Simulation summary

At the PBE0-D3(BJ)/SMD//B3LYP-D4 level, the aqueous reaction CH3C(O)OOH + H16GeSi9 (SMILES [SiH2]1[SiH]2[SiH2][SiH]3[SiH2][SiH]1[SiH2][GeH]([SiH2]2)[SiH2]3) → CH3COOH + H16GeOSi9 (SMILES [O]1[SiH2][SiH]2[SiH2][SiH]3[SiH2][SiH]([SiH2]2)[SiH2][GeH]1[SiH2]3) (undissociated molecules at 1 mol/L in pure water, no explicit solvent) (remark: checked against only a few measurements) shows a free-energy change ΔG from reactants to products at 25 °C of -374.7 kJ/mol.

At the scalar-relativistic PBE0 level, a free pair of neutral zinc and rhenium atoms (lowest-energy state found, with respect to the isolated atoms) (remark: not checked against measurements) shows a pair potential V(r) at r = 0.8 Å of 441.2 eV and a pair potential V(r) at r = 0.9 Å of 264.4 eV.

According to DFT-PBEsol, La-substituted polar orthorhombic Hf0.5Zr0.5O2 with La on 6.25% of cation sites and 1.56% of the O sites vacant to compensate it ((111) growth plane, -3% biaxial strain, disorder represented by a single quasi-random Hf15Zr15La2O63 supercell) (remark: not checked against measurements) has a lattice parameter a of 5.204 Å, a unit-cell parameter b of 5.027 Å and a lattice constant c of 5.085 Å.

At the r2SCAN ΔSCF level, an O atom (neighbours Ga at 1.86 Å (which has 4 O), Zn at 1.94 Å (4 O), Zn at 2.06 Å (4 O), Zn at 2.09 Å (5 O); 2.32 Å from the defect) at an O vacancy (charge +2; the missing O was bonded to 1 In and 3 Zn; nearest metals Zn at 2.1 Å, In at 2.2 Å, Zn at 2.7 Å, Zn at 2.8 Å and Ga at 3.3 Å) in InGaZnO4 in a low-density amorphous state at 5.53 g/cm³ (remark: not checked against measurements; a learned potential made the glass; without the cell's charged background, about 0.2 eV higher per unit of positive charge) shows an O 1s chemical shift in binding energy, referenced to the average of all O sites in the defect-free film of 0.88 eV.

At the PBE0-D3(BJ)/SMD//B3LYP-D4 level, the aqueous cleavage of the Si-N bond of Si(NH2)2F-NHSiH3 (a cluster model of silicon nitride) by OH⁻ (1 further explicit water, etchant at 1 mol/L, associative path) (remark: this method missed its lab check; in ωB97M-V/SMD it lies below a neighboring minimum, so is no barrier from that side; with so few waters the separated reactants lie too high, so the etchant seems too reactive) shows a free energy of the hydrogen-transfer transition state TS2 with respect to the isolated reactants at 25 °C of 14.6 kJ/mol and a free energy of the third transition state (Si-N bond breaking with hydrogen transfer) with respect to the isolated reactants at 25 °C of 18.0 kJ/mol.

According to PBEsol on r2SCAN+rVV10 geometries, a wurtzite Al0.67Sc0.33N(0001) capacitor with shorted TiN(001) electrodes (8 cation layers thick, ordered alloy with minority cations in zigzag chains, rock-salt TiN strained to match the film, abrupt interfaces, single domain) (remark: the same calculation in HSE06 missed its lab check; the electrode is strained by up to 5.6%; a band edge is near the Fermi level in r2SCAN+rVV10, so carriers may spill into the film) has a φ_Bn at the interface where P points from the electrode into the film of 0.93 eV, an n-type SBH (polarization into the interface) of 0.00 eV, a p-type Schottky barrier with polarisation pointing away from the interface of 1.58 eV and a Schottky barrier for holes Φ_Bp (P toward the contact) of 2.52 eV.

According to HSE06 on r2SCAN geometries, an In atom (bonded to 5 O; 3.08 Å from the defect) at an O vacancy (charge 0; the missing O was bonded to 3 In; nearest metals In at 1.7 Å, In at 2.1 Å, In at 2.1 Å, In at 3.1 Å and In at 3.6 Å) in non-crystalline In–Ga–Zn oxide with [In]:[Ga]:[Zn] = 10:1:1 (remark: such values missed their lab check, which had only other elements; a learned potential made the glass; the sign means little, as η is near 1) has a ¹¹⁵In C_Q of -203 MHz.

At the r2SCAN-D4//ωB97X-D3(BJ) level, the gas-phase dissociative electron attachment e⁻ + SiMe2Br → SiMeBr⁻ + CH3 (remark: not checked against measurements) shows a thermochemical threshold E_th(0 K) of 1.33 eV.

According to PBE0-D3(BJ)//ωB97X-D3(BJ), the gas-phase dissociative electron attachment e⁻ + GeF2Cl2 → GeF2Cl⁻ + Cl (remark: not checked against measurements) has a thermochemical threshold E_th(0 K) of 0.16 eV.

According to DFT-PBEsol, α-PbO2-type TiO2 with 2 Ga for Ti and 1 Mo for Ti in 8 formula units (lowest arrangement found, stress-free) (remark: the same calculation in r2SCAN+rVV10 missed its lab check; these methods wrongly put other TiO2 phases below rutile; the α-PbO2-type cell's phonons weren't tested) has an E − E_rutile of -35.1 meV per formula unit.

At the r2SCAN+rVV10 level, Gd,Ta-codoped polar orthorhombic Hf0.5Zr0.5O2 (Pca2₁) with 6.25% Gd and 6.25% Ta on the cation sites (zero external stress, single Hf14Zr14Gd2Ta2O64 SQS cell, concerted ferroelectric switching via tetragonal geometry) shows a mean anion travel with respect to the cation sublattice of 0.570 Å and an effective charge of an anion over its travel of -1.96 e.

At the DFT (r2SCAN) level, a Zn atom (bonded to 4 O; 2.30 Å from the defect) at interstitial H (charge -1; as H on metal; nearest metals In at 1.8 Å, Zn at 2.3 Å, In at 2.8 Å, Zn at 3.0 Å and Zn at 3.1 Å) in non-crystalline In–Ga–Zn oxide with [In]:[Ga]:[Zn] = 4:2:3 (remark: such values missed their lab check; a learned potential made the glass; usually not the lowest form at this charge) shows a QCC C_Q for Zn-67 of -32.4 MHz and a quadrupolar asymmetry parameter η_Q of 0.65.

According to HSE06+rVV10 on r2SCAN+rVV10 geometries, Mo single atom on pristine 1T-phase SnS2 monolayer, free-standing (remark: not checked against measurements; assumes that the spin changes freely) has an energy barrier for passing through the monolayer from its lowest-energy site of 3.62 eV.

According to DFT-PBEsol, the Σ11 (113)[1-10] symmetric tilt grain boundary in diamond-cubic Ge (remark: not checked against measurements) has a grain boundary energy per unit area of 0.345 J/m².

At the ωB97M-V/SMD//B3LYP-D4 with no outer waters level, [In(SO4)(OH)(H2O)4]⁰(aq) (octahedral, singlet, ligand bound by 1 sulfuryl O; ligand, in any protonation state: sulfate) shows an E_HOMO of -10.109 eV, an ε_LUMO (orbital may be diffuse) of 0.162 eV, an implicit solvation energy of -278.1 kJ/mol and an electric dipole moment of 16.30 D.

At the r2SCAN+rVV10 + harmonic transition-state theory on rescaled r2SCAN geometries and vibrations level, interstitial hydrogen (H_i) diffusion in molybdenum mononitride [No. 62] (∥ [010] (fastest axis), w/o tunneling) (remark: not checked against measurements; most of the impurity would be trapped at vacancies, so a measured diffusivity would be lower) shows a log10 of the diffusion coefficient in m²/s at 100 °C of -14.3, a log10 of the diffusion coefficient in m²/s at 400 °C of -10.5, a log10 of the diffusion coefficient in m²/s at 800 °C of -8.8, an activation energy for diffusion from the Arrhenius slope at 400 °C of 0.62 eV and a log10 of the diffusion pre-exponential factor D_0 (m²/s) at 400 °C of -5.9.

At the LC-ωPBE-D3(BJ)/SMD//B3LYP-D4 level, the aqueous cleavage of the Si-N bond of Si(NHSiH3)2(OH)-NHSiH3 (a cluster model of silicon nitride) by H3PO4 with H3O⁺ (3 further explicit waters, etchant at 1 mol/L, its parts already together, an alternative to the lowest path found, associative path) (remark: this method missed its lab check; ωB97M-V's Si-N barriers are far below those from measured etch rates) shows a Gibbs free energy barrier at 25 °C (largest rise from the reactants or any preceding minimum) of 40.1 kJ/mol.

According to rev-vdW-DF2//r2SCAN+rVV10, AlCl3 on bare alpha-Al2O3(0001) (molecularly adsorbed at 0.73 per nm²) (remark: not checked against measurements) has an adsorption energy per half Al2Cl6 molecule consumed, free Al2Cl6 as reference of -4.66 eV.

At the ωB97M-V//ωB97X-D3(BJ) level, gaseous Ru(EtCp)2 (name: bis(ethylcyclopentadienyl)ruthenium) (remark: not checked against measurements) shows an adiabatic ionization energy (AIE) of 6.88 eV.

According to r2SCAN+rVV10, Y-substituted polar orthorhombic ZrO2 with Y on 6.25% of cation sites and 1.56% of the O sites vacant to compensate it (no applied stress, random alloy modelled by one Zr30Y2O63 SQS, single-domain, axis convention: 1 the longest axis, 3 parallel to P on the fluorite-referenced branch) (remark: not checked against measurements) has a stiffness tensor element c44 of 82 GPa, a stiffness tensor element c55 of 77 GPa and a stiffness tensor element c66 of 111 GPa.

At the optB88-vdW//rev-vdW-DF2 level, splitting of chemisorbed CH2 into adsorbed CH and a hydrogen adatom on Al-terminated RuAl(100) (remark: the same calculation in rev-vdW-DF2 missed its lab check) shows an E_a from the adsorbed reactant of 1.54 eV.

According to optB88-vdW//r2SCAN+rVV10, the reaction N-H* + MoO2Br2 → N-MoO2Br* + HBr on amorphous Si3N4 with 4.3 NH2 and 4.3 NH per nm² (1.16 nm² cell) (remark: not checked against measurements; its edge-sharing tetrahedra may be unusually reactive; one patch of a glass that a learned potential made; the slab has a lower form) has a ΔE, separated reactants → separated products of -0.14 eV and a ΔE_r for non-interacting reactants going to non-interacting products, with the surface annealed of -0.23 eV.

At the DFT (r2SCAN) level, an O atom (bonded to 2 Ga and 2 Zn; 3.50 Å from the defect) at an O vacancy (charge +2; the missing O was bonded to 3 Ga; nearest metals Ga at 2.4 Å, Ga at 2.5 Å, Ga at 2.6 Å, Ga at 2.8 Å and Zn at 3.0 Å) in a-GaZnO (Ga:Zn = 2:1) (remark: such values missed their lab check; a learned potential made the glass; includes a lasting rearrangement of the glass) shows a ¹⁷O NMR quadrupolar coupling parameter C_Q of -3.15 MHz and a quadrupolar asymmetry parameter η_Q of 0.28.

At the HSE06 ΔSCF level, an O atom (bonded to 4 Al at 1.78 to 2.13 Å; 3.1 Å into the amorphous Al2O3 from the interface) in a stack of a-Al2O3/ZnO(11-20) (remark: atoms' shifts narrowly missed their lab check; one small model of the interface; includes this model's interface dipole) shows an O 1s chemical shift from the average binding energy in the bulk-like region of the ZnO of -0.03 eV.